Crystal & Symmetry & System & Theory & Remark & Result \\
\hline
CdPb$_{4}$Se$_{2}$Te$_{3}$ & Cm, monoclinic & - & HSEsol & - & calculated maximum bandgap in the neighbourhood of the Fermi energy 0.981 eV; calculated gap between the highest occupied and lowest unoccupied levels 0.981 eV \\
NaMg2InSe4 & I-42m & - & r²SCAN+D3(BJ) & - & electron effective mass m* 0.24 m0 \\
Al$_{3}$PdSc$_{3}$Si$_{2}$ & P$\bar{6}$2m, hexagonal & - & PBEsol & - & cell volume per atom 16.8 Å³ per atom \\
Ni$_{3}$PtSi$_{4}$(0 1 0) & P2$_{1}$/m, monoclinic & 8.5 Å thick film & r2SCAN & - & E$_{vac}$ − E$_{F}$ 4.78 eV \\
Nb2C & P-3m1 & Zr substituting for Nb, 1 in 18 & BLYP & doubtful: it includes the strain energy of another functional's geometry & substitution energy -0.11 eV \\
SrPdCuGe2 & I-4m2, No. 119 & Ge-site Sn (Sn(Ge)), on 1 of 10 sublattice sites & r2SCAN & - & unit-cell edge length a 4.372 Å; cell length c 10.26 Å; average distance from the dopant site to its 5 nearest neighbors 2.715 Å; change in cell volume per atom 2.042 % \\
Ag12InAl3 & P4/mmm & neutral Ag vacancy (site 1 of 5), 32-atom cell, from the pure elements & MACE-MPA-0 (machine-learned potential) & - & defect formation enthalpy ΔH$_{f}$ 0.53 eV \\
W$_{3}$TaS$_{5}$Te$_{3}$ & Pm, monoclinic & - & rVV10 & - & DOS near E$_{F}$ (about ±0.4 eV) 0.409 states/eV per atom \\